wurtzite ZnO (space group P6$_{3}$mc, #186), sodium–copper defect pair (Na$_{Zn}$–Cu$_{Zn}$), charge 0, spin 1, about Cs symmetry, nucleus: Zn with 4 O at 1.95 to 2.04 Å, 3.23 Å from the atom with the most spin, mean of 2 alike
functional: DD-PBE0 on HSE06 geometries
remark: the isotropic part lacks core polarization
isotropic hyperfine coupling constant of ⁶⁷Zn: -3.49 MHz
b(⁶⁷Zn) (hyperfine convention A∥ = a + 2b): -0.52 MHz